Calculated properties

compound  space group  functional  result
OsY<sub>7</sub>Br<sub>12</sub>  R-3, no. 148  r²SCAN+rVV10  ρλ along the worst axis 278 ×10⁻¹⁶ Ω m²; transport spin polarization -100 %
Al<sub>3</sub>Ti<sub>8</sub>  C2/m, no. 12  DFT-r2SCAN  ρλ along the worst axis 58.6 ×10⁻¹⁶ Ω m²
Sn<sub>2</sub>La<sub>6</sub>AsTe<sub>3</sub>  C2/m, no. 12  r²SCAN+rVV10  ρλ along the worst axis 60.6 ×10⁻¹⁶ Ω m²
Ti3GeN  Cmcm  DFT-r2SCAN  ρλ along the worst axis 31.0 ×10⁻¹⁶ Ω m²
TmRu₄B₄  I4₁/acd  DFT-r2SCAN  ρλ along the worst axis 24.5 ×10⁻¹⁶ Ω m²
AlRuMg<sub>2</sub>  P4mm, no. 99  DFT-r2SCAN  ρλ along the worst axis 16.4 ×10⁻¹⁶ Ω m²
Zr2V3Fe  P63/mmc  DFT-r2SCAN  ρλ along the worst axis 24.1 ×10⁻¹⁶ Ω m²
SnZrSb  P4/nmm, no. 129  DFT-r2SCAN  ρλ along the worst axis 66.4 ×10⁻¹⁶ Ω m²
TaSe<sub>5</sub>  Cmcm, no. 63  r²SCAN+rVV10  ρλ along the worst axis 523 ×10⁻¹⁶ Ω m²
Cu<sub>5</sub>PdBaP<sub>2</sub>  P4/mmm, no. 123  DFT-r2SCAN  ρλ along the worst axis 47.2 ×10⁻¹⁶ Ω m²
La3Ga3Al2  Cmcm  DFT-r2SCAN  ρλ along the worst axis 43.2 ×10⁻¹⁶ Ω m²
GaInZn<sub>2</sub>Sc<sub>4</sub>  R-3m, no. 166  DFT-r2SCAN  ρλ along the worst axis 23.6 ×10⁻¹⁶ Ω m²
AlPd<sub>3</sub>La<sub>3</sub>  Cmcm, no. 63  DFT-r2SCAN  ρλ along the worst axis 31.9 ×10⁻¹⁶ Ω m²
PdFe<sub>2</sub>Zr<sub>8</sub>  C2/m, no. 12  DFT-r2SCAN  ρλ along the worst axis 36.8 ×10⁻¹⁶ Ω m²
RuSc<sub>3</sub>Ge<sub>3</sub>  C2/m, no. 12  DFT-r2SCAN  ρλ along the worst axis 37.8 ×10⁻¹⁶ Ω m²
ZnPt<sub>2</sub>ScCa  I-4m2, no. 119  DFT-r2SCAN  ρλ along the worst axis 20.8 ×10⁻¹⁶ Ω m²